DFT results

CuCl2(001), top Cu atom (originally bonded to 4 Cl) carrying 1 CNCH3, 1.67 nm^2 surface supercell; r²SCAN+rVV10 (remark: a lower magnetic state may exist; a structure isn't fully relaxed; another spin state is close in energy; includes a change of distant moments; its electronic state is in doubt); Bader charge of the Cu atom 0.96 e; total Bader charge of the ligands 0.17 e; outward displacement of the Cu atom 2.08 Å; length of the Cu atom's shortest bond to the surface 2.21 Å; number of the Cu atom's remaining bonds to the surface 3
ordered Ga0.5Al0.5Sb (P-4m2), substitutional copper on the gallium site (CuGa), alloy with ordered site occupancies; r²SCAN+rVV10; Bader charge of the Cu atom (defect charge -1) 0.01 e; Bader charge of the Cu atom (defect charge -2) -0.02 e
CuBr(110), top Cu atom (originally bonded to 3 Br) carrying 1 hfac (the surface has 1 Br fewer), 1.78 nm² cell; r²SCAN+rVV10 (remark: a state may be metastable; the whole slab distorted, so it may not be the real surface); Bader charge of the Cu atom 0.68 e; total Bader charge of the ligands -0.93 e; outward displacement of the Cu atom 0.04 Å; length of the Cu atom's shortest bond to the surface 2.39 Å; number of the Cu atom's remaining bonds to the surface 2